DFT results

formula & space group & case & functional & result \\
\hline
CoPd₂NiGe₄ & Pm & (001) in-plane biaxial strain of +2% & AM05 & density of states within about 0.2 eV of the Fermi level 0.344 states/eV per atom \\
NiO₂ & - & sheet, biaxially strained in plane by -1.5% & WC & electron affinity 6.87 eV \\